DFT results

We ran HSE06 on TaW [Fd-3m] and found that its density of states within about 0.2 eV of the Fermi level is 0.627 states/eV per atom and its mean Fermi velocity is 7.539 10⁵ m/s.
When the (110) surface of VWCr2 [Fm-3m, No. 225] (film thickness 6.2 Å) is calculated with MVS, the density of states within about 0.2 eV of the Fermi level is 1.147 states/eV per atom.
When a (10-11)-oriented film of ZrB2 (thickness ≈ 13 Å, Hf substituted for the outermost Zr) is calculated with PBEsol, the density of states within about 0.2 eV of the Fermi level is 0.210 states/eV per atom.
We ran WC on the (110) surface of FeSi2 [Fm-3m, No. 225] (film thickness 7.6 Å) and found that its density of states within about 0.2 eV of the Fermi level is 0.708 states/eV per atom.
When the (100) surface of TaNb2As [I-4] (10.3 Å film) is calculated with r²SCAN, the density of states within about 0.2 eV of the Fermi level is 0.716 states/eV per atom.
We ran SOGGA on the (110) surface of TaRhAl2 [P4/mmm, No. 123] (film thickness 8.3 Å) and found that its density of states within about 0.2 eV of the Fermi level is 0.553 states/eV per atom.
We ran r²SCAN on a (11-20)-oriented film of AuBi2As (around 10 Å in thickness, indices relative to the ordered structure's axes, outermost Au exchanged for Ag) and found that its density of states within about 0.2 eV of the Fermi level is 0.351 states/eV per atom.
We ran HSE06 on the (110) surface of Mg4RhNi [P4/mmm, No. 123] (film thickness 6.6 Å) (remark: doubtful) and found that its density of states within about 0.2 eV of the Fermi level is 0.455 states/eV per atom.
When the (0001) surface of Fe6ZrGe4 [R-3m, No. 166] (film thickness 19.7 Å) is calculated with optB86b-vdW (remark: not the ground state), the density of states within about 0.2 eV of the Fermi level is 1.065 states/eV per atom, the spin polarisation near the Fermi level is -14.26 % and the largest spin moment on one atom is 2.314 μB.
We ran PBEsol on the (010) surface of Ti2CoNiSi2 [Pmc21, No. 26] (film thickness 20.7 Å) and found that its density of states within about 0.2 eV of the Fermi level is 0.825 states/eV per atom.
We ran r²SCAN on the (001) surface of Ir2O2F3 [C2/c, No. 15] (film thickness 8.1 Å) and found that its density of states within about 0.2 eV of the Fermi level is 0.389 states/eV per atom.
We ran HISS on the (11-20) surface of Mg2YPd4Al [R-3m, No. 166] (film thickness 11.3 Å) and found that its density of states within about 0.2 eV of the Fermi level is 0.382 states/eV per atom.